1. Ca$_{2}$Pt$_{4}$AuGe$_{3}$ [P$\bar{4}$m2]: r2SCAN meta-GGA real permittivity ε′ at 633 nm -7.9, imaginary permittivity ε″ at 633 nm 15
2. Pd$_{8}$SiAs$_{2}$ [C2/m]: r2SCAN meta-GGA real permittivity ε′ at 633 nm -4.0, imaginary permittivity ε″ at 633 nm 20
3. ordered Ta$_{0.5}$Nb$_{0.5}$S$_{2}$ [P$\bar{6}$m2]: r2SCAN+rVV10 real permittivity ε′ at 633 nm 9.4, imaginary permittivity ε″ at 633 nm 4.5
4. Ba$_{3}$Bi$_{2}$ScO$_{9}$ [P$\bar{3}$m1]: r2SCAN meta-GGA real permittivity ε′ at 633 nm 4.6, imaginary permittivity ε″ at 633 nm 1.4
5. Sn6As2Te3S [C2/m]: r2SCAN+rVV10 real permittivity ε′ at 633 nm -16, imaginary permittivity ε″ at 633 nm 50
6. Pd$_{5}$Cu$_{2}$Au [Immm]: r2SCAN meta-GGA real permittivity ε′ at 633 nm -9.4, imaginary permittivity ε″ at 633 nm 21
7. HfTa$_{2}$N$_{4}$ [Cmcm]: r2SCAN meta-GGA real permittivity ε′ at 633 nm 0.76, imaginary permittivity ε″ at 633 nm 7.7
8. Ca$_{2}$Pt$_{7}$AlSi$_{3}$ [I$\bar{4}$m2]: r2SCAN meta-GGA real permittivity ε′ at 633 nm -0.98, imaginary permittivity ε″ at 633 nm 26